We ran r2SCAN+SOC on the Mo_V defect in L12 VCo3 (1 in 8) and found that its density of states within about 0.4 eV of the Fermi level is 0.794 states/eV per atom.
When Ti3Co(100) surface (Imm2) (4.3 Å film) is calculated with r²SCAN (remark: doubtful: it includes the strain energy of another functional's geometry), the surface energy is 2.16 J/m².
We ran r²SCAN on the Si_Al defect (8-fold site) in HfNi4Al3 (R-3m) (1 in 12) and found that its lattice constant a is 4.122 Å, its lattice constant c is 20.86 Å, its mean distance from the doped site to its 8 nearest neighbours is 2.408 Å and its change in volume per atom is -0.301 %.
We ran rev-vdW-DF2 on Ga4TeSe2S (Pm) and found that its hole mass (harmonic mean over directions) is 0.229 m_e, its shear modulus (Hill average) is 16.46 GPa, its Young's modulus (Hill average) is 41.18 GPa, its highest zone-centre vibration of the computed cell is 312.5 cm⁻¹ and its Poisson's ratio (Hill average) is 0.251.
We ran GW (G0W0@PBEsol) on Zn5TeS2Se2 (P1) and found that its calculated band gap is 2.64 eV.
When Ta4Rh5(100) surface (I4/mmm) (12.6 Å film) is calculated with r²SCAN, the mean distance to the nearest neighbour is 2.601 Å, the distance between the film's outermost nuclei is 11.48 Å and the shortest distance between two atoms is 2.520 Å.
We ran TM on Mg5Y (P4/mmm) (remark: doubtful) and found that its density of states within about 0.2 eV of the Fermi level is 0.555 states/eV per atom.
We ran r2SCAN+rVV10 on the Al_Co defect (site 3 of 3) in Co3Pt2Pd2Ni (P-4m2) (1 in 12) (remark: doubtful: it includes the strain energy of another functional's geometry) and found that its substitution energy is -2.05 eV.
When WMo3S7Te (Pm) is calculated with r2SCAN+D3(BJ), the lattice constant a is 5.544 Å, the lattice constant b is 3.215 Å and the lattice constant c is 12.72 Å.
We ran PET-OMat-S (machine-learned potential) on the Cd_Ir defect in IrCuAl2 (Cmme) (1 in 8) and found that its substitution energy is 3.85 eV.
When NiRhAl4 (P4/mmm) is calculated with vdW-DF-cx (remark: doubtful: it includes the strain energy of another functional's geometry), the energy of mixing from RhAl2 and NiAl2 in the Fm-3m structure is 6.011 meV/atom.
We ran r²SCAN on the Ge_Si^0 defect (site 1 of 6) in GeSi5 (C2) (48-atom cell) and found that its mean outward shift of the defect site's first shell of neighbours is 0.039 Å and its largest shift of a host atom is 0.040 Å.